Computed values

compound  space group  case  method  remark  result  expt.
rhombohedral Sr₂LiO₂Br  R3̄m  -  SevenNet-l3i5 (machine-learned potential)  -  lowest optical phonon at the zone centre (negative if imaginary) 48.83 cm⁻¹  -
ZrPd2In  P63/mmc  -  HSE06 hybrid DFT  -  density of states within about 0.2 eV of the Fermi level 0.502 states/eV per atom  -
tetragonal Ru₂IrNi₂Al₅  P4mm  +3% uniaxial deformation along [100], cell otherwise fixed  r2SCAN meta-GGA  -  density of states within about 0.2 eV of the Fermi level 0.399 states/eV per atom; energy relative to the unstrained cell 10.72 meV/atom; uniaxial stress, positive in tension 8.709 GPa  -
monoclinic Pt₄Pd₅Au₃  Cm  -  DFT (PBEsol)  -  bulk modulus 224 GPa  -
tetragonal Mn₄Fe  I4/m  6 GPa  DFT (PBEsol)  without LO-TO splitting  highest zone-center phonon 310 cm-1  -
Sn2Hg2ZnS5  R3m  -  DFT (PBEsol)  -  formation energy -0.27 eV/atom  -
cubic Rb₂PdH₆  Fm3̄m  3 GPa  DFT (PBEsol)  without LO-TO splitting  highest zone-center phonon 1975 cm-1  -
GeSiC2  R3m  -  r2SCAN meta-GGA  -  bulk modulus 208 GPa  -
orthorhombic FeCoPt₂Ni₄  C222  -  r2SCAN meta-GGA  -  density 12.64 g/cm³; mean distance to the nearest neighbour 2.567 Å; lattice constant a 5.199 Å; lattice constant b 7.184 Å; lattice constant c 5.202 Å; mean distance from Co to its 12 nearest neighbours 2.577 Å  -
Na  Im-3m  -2.25% biaxial strain in the (111) plane, other dimensions held  r2SCAN meta-GGA  -  resistivity at 300 K 2.7 μΩ cm  unstrained Na (Im-3m): resistivity 4.2 μΩ cm (273 K, printed as conductivity)
LiBeSb  F-43m  -  revPBE0  -  computed smallest direct gap 3.153 eV  -
trigonal SrPbTeO₆  P312  +1.5% shear deformation between [0001] and [112̄0]  DFT (PBEsol)  without LO-TO splitting  highest zone-center phonon 651 cm-1  -
tetragonal FeTaO₄ (iron orthotantalate)  I4̄m2  ε_biax = -2.4% in the (001) plane  r²SCAN+rVV10  -  energy relative to the unstrained cell 14.36 meV/atom; mean in-plane stress, positive in tension -7.718 GPa  -
rhombohedral Zr₆AlN  R3̄  -  r2SCAN meta-GGA  -  density of states within about 0.2 eV of the Fermi level 0.847 states/eV per atom  -
tetragonal Ni₂WCu  P4/mmm  -  r2SCAN meta-GGA  -  volume 12.1 Å³/atom  -
GaIn2B2As5  Cm  -  rev-vdW-DF2  doubtful: it includes the strain energy of another functional's geometry  energy of mixing from GaB4As5 and GaIn4As5 in the Cm structure 166.0 meV/atom  -